Computed values

With PBEsol ΔSCF on r²SCAN+rVV10 geometries, we obtain for an O atom (in H2IO3Si; bonded to H and O; accepting an H bond from O, donating an H bond to O) of the adsorbed product of the step O-SiH2I* + O3 → O-SiHI(OOOH)* (earlier: SiH2I2 binds at O-H and loses I as HI) on α-cristobalite SiO2(101) with 4.9 single silanols per nm² (coverage 0.61 per nm²) (remark: not checked against measurements; the product may have lower forms) a core-level O 1s binding-energy shift (relative to O bonded to O in gaseous O3) of -2.05 eV.
With HISS, we obtain for Tc on Al's site in α-Al2O3 (R-3c) (net spin 3 μB at charge +1 and 2 μB at charge 0) (remark: such barriers missed their lab check, and real ones can be far lower) a Marcus capture barrier (hole capture at charge 0) of 2.43 eV.
With rev-vdW-DF2, we obtain for the reaction Ir(EtCp)(chd)* → Ir(EtCp)* + chd* on Ir(100) (chd: 1,3-cyclohexadiene) (remark: this method missed its lab check; a much lower path may exist; DFT didn't follow the whole path) an energy of the transition state relative to the gas-phase reactant of 0.99 eV.
Calculations on an O atom (bonded to 3 Ga; 2.64 Å from the defect) at an O vacancy holding one H (charge -1; as H on metal; the missing O was bonded to 2 Ga and 2 Zn; nearest metals Ga at 1.8 Å, Zn at 2.1 Å, Zn at 2.1 Å, Ga at 2.4 Å and Ga at 3.3 Å) in amorphous Ga-Zn mixed oxide with a molar Ga-to-Zn ratio of 2:1 with r2SCAN meta-GGA (remark: such values missed their lab check; a learned potential made the glass; metals trap two of the electrons; includes a lasting rearrangement of the glass) yield a quadrupole coupling C_Q of ¹⁷O of 5.24 MHz and a field-gradient asymmetry η of 0.33.
With a mean-field microkinetic model on r²SCAN+rVV10//rev-vdW-DF2 (worse than guessing on published processes), we obtain for thermal ALD of Rh on Rh(100) from Rh(MeCp)(chd), then O3, then H2 (doses: 10 Pa for 2 s then 100 Pa for 10 s then 100 Pa for 10 s, with 5 s purges, chd: 1,3-cyclohexadiene) (remark: this model missed its lab check; the model has no sink for the precursor's carbon, so any that stays limits growth; saturation is unsure, as dense layers rebuild the surface; the window has gaps) a lowest temperature of the ALD window (scanned from 50 to 400 °C) of 75 °C.
Calculations on gaseous Ru(CH3CH(CH3)O)Cl3 with PBE0-D3(BJ)//ωB97X-D3(BJ) yield an energy of the triplet relative to the singlet of 18.9 kJ/mol.
With r2SCAN meta-GGA, we obtain for B diffusion along the coincidence interface of Ir(111) with N-terminated TiN(111) (matched at 16:13 surface cells, rotated by 13.9°, TiN strained by 0.8% and 0.8%) (remark: this method missed its lab check; an idealized interface) an activation energy including any defect formation (along [-101]) of 1.60 eV, an activation energy including any defect formation (along [1-21]) of 1.60 eV, an activation energy in the easiest direction minus the bulk's of -0.80 eV and an activation energy in the easiest direction minus the bulk's, plus the segregation energy of -2.48 eV.
Calculations on surface dissociation AlH2(N(CH3)3)* → AlH2* + N(CH3)3* on RuAl(110) with Al/Ru termination with rev-vdW-DF2 (remark: this method missed its lab check) yield an activation barrier from the adsorbed reactant of 1.64 eV.
Calculations on MoI4 adsorbed on Mo(110) precovered with 3.6 C2H5 per nm² (1.12 nm² cell) with rev-vdW-DF2 (remark: this method missed its lab check on clean surfaces; an adsorbed state may be short-lived; it may split as it lands) yield an adsorption energy (negative if bound) of -5.27 eV.
With TASK, we obtain for C_N near the Al2O3/GaN(0001) interface (distance from interface 2 6.1 Å, within GaN, (000-1) N-face in contact with Al2O3) (remark: one site in one model; shallow levels aren't counted) a stable charge with the Fermi level at the VBM of GaN of 0.00 e and a stable charge with the Fermi level at the CBM of GaN of -1 e.
With ωB97X-D3(BJ), we obtain for the transition state for the gas-phase protolysis reaction SiCl(CH3)3 + CH3SH → SiCl(CH3)2(SCH3) + CH4 (on the singlet surface) a magnitude of the imaginary frequency of 878 cm-1, a Si-H distance (additional bond between the two reactants) of 1.77 Å, a Si-H Mayer bond order (additional bond between the two reactants) of 0.18 and a total Hirshfeld charge on the first reactant's atoms of 0.10 e.
Calculations on one Xe atom in amorphous SiBCN with 8% H (modelled as Si28B24N54C8H10) (at one cell's bottleneck, centred 1.73 Å from the nearest atom of the undisturbed glass, closest contact Xe to H 2.35 Å) with r²SCAN+rVV10 (remark: not checked against measurements; the glass is a bond-switching model; bonds of the glass change; what the saddle joins is unconfirmed; a structure isn't fully relaxed; the barrier is only a lower bound for its path; one of the path's saddles is unconfirmed, so the barrier may be too low) yield a barrier to permeation (highest point of the easiest path through the glass, relative to the free gas) of 6.15 eV and a zero-point correction to the barrier to permeation of 0.02 eV.
Calculations on a freestanding SnO2 thin film with (110) surfaces and 4 cation layers derived from the orthorhombic α-PbO2-type structure (Pbcn) (indices for (a, b, c) = (4.7, 5.7, 5.2) Å, 2 HF(ads) per 39 Å² on each side) with r²SCAN+rVV10 (remark: not checked against measurements) yield a mean bond length of F bound to 1 cation (at the surface) of 1.94 Å, a mean Bader charge of F bound to 1 cation (at the surface) of -0.73 e, a mean bond length of O bound to 3 cations (at the surface) of 2.06 Å, a mean Bader charge of O bound to 3 cations (at the surface) of -1.30 e, a mean bond length of OH bound to 2 cations (at the surface) of 2.09 Å and a mean Bader charge of OH bound to 2 cations (at the surface) of -0.61 e.
Calculations on the reaction Si2H6* → SiH3SiH2* + H* on Si-terminated NbSi2(10-12) precovered with 16.3 F per nm² (1.53 nm² cell) with r²SCAN+rVV10//rev-vdW-DF2 (remark: the same calculation in rev-vdW-DF2 missed its lab check on clean surfaces' barriers; the layer has a lower arrangement that the search missed; the surface itself rearranges; the layer rearranges into a higher form than its reference, and a lower one may exist; may include a further rebuilding of the surface; it binds differently on the clean surface) yield an energy of the transition state less that on the clean surface, both relative to the gas of 2.35 eV.
With LAK on r²SCAN geometries, we obtain for an O atom (neighbours Ga at 1.83 Å (which has 4 O), Zn at 1.90 Å (3 O), Zn at 2.00 Å (5 O); 2.53 Å from the defect) at an O vacancy (charge +1; the missing O was bonded to 2 Ga and 1 Zn; nearest metals Zn at 1.4 Å, Ga at 2.1 Å, Ga at 2.5 Å, Ga at 2.7 Å and Ga at 3.3 Å) in amorphous Ga-Zn oxide (Ga:Zn = 1:2) (remark: not checked against measurements; a learned potential made the glass; this form is never the stable one in HSE06) an isotropic ¹⁷O hyperfine coupling of -71.0 MHz, a principal ¹⁷O hyperfine value (smallest in size) of -59.6 MHz, a principal ¹⁷O hyperfine value (middle in size) of -60.1 MHz and a principal ¹⁷O hyperfine value (largest in size) of -93.1 MHz.
With HSE06 hybrid DFT, we obtain for Ti_{Hf}-Sr_{Hf} in monoclinic HfO2 (charge -1, spin 1/2, about C1 symmetry, nucleus: Hf with 7 O at 2.04 to 2.21 Å, 2.16 Å from the atom with the most spin) (remark: this charge is never the stable one; the isotropic part lacks core polarization) a principal ¹⁷⁷Hf hyperfine value (smallest in size) of -10.3 MHz, a principal ¹⁷⁷Hf hyperfine value (middle in size) of -10.5 MHz and a principal ¹⁷⁷Hf hyperfine value (largest in size) of -12.1 MHz.